Within r²SCAN, orthorhombic CaTc$_4$P$_2$ (Cmmm, orthorhombic) is found to have a charge-current spin polarization P$_j$ (majority spin positive) of 0.0 %. hexagonal Hf$_{10}$In$_3$Sb$_3$ (P$\bar{6}$2m, hexagonal) was studied in r²SCAN, where its charge-current spin polarization P$_j$ (majority spin positive) equals 0.0 %, its minimum plasma frequency over all directions equals 1.89 eV, its largest principal value of the plasma frequency tensor equals 3.06 eV, its ρλ figure of merit equals 31.5 10⁻¹⁶ Ω m², its ρλ figure of merit along the optimum axis equals 19.6 10⁻¹⁶ Ω m² and its ρ$_{0λ}$ along the worst transport axis equals 45.1 10⁻¹⁶ Ω m². Within r²SCAN+rVV10, tetragonal Ti$_3$PtN (P4/mbm, tetragonal) is found to have a charge-current spin polarization P$_j$ (majority spin positive) of 0.0 %, a root-mean-square band velocity at E$_F$ of 3.13 10⁵ m/s, a minimum plasma frequency over all directions of 2.79 eV, a ρλ figure of merit of 17.7 10⁻¹⁶ Ω m², a ρλ figure of merit along the optimum axis of 14.9 10⁻¹⁶ Ω m² and a ρ$_{0λ}$ along the worst transport axis of 19.5 10⁻¹⁶ Ω m². trigonal Mo$_2$In$_9$S$_4$ (P$\bar{3}$m1, trigonal) was studied in r²SCAN+rVV10, where its charge-current spin polarization P$_j$ (majority spin positive) equals 0.0 %, its root-mean-square band velocity at E$_F$ equals 10.82 10⁵ m/s, its minimum plasma frequency over all directions equals 1.00 eV, its ρλ figure of merit equals 16.1 10⁻¹⁶ Ω m², its ρλ figure of merit along the optimum axis equals 11.0 10⁻¹⁶ Ω m² and its ρ$_{0λ}$ along the worst transport axis equals 240.0 10⁻¹⁶ Ω m².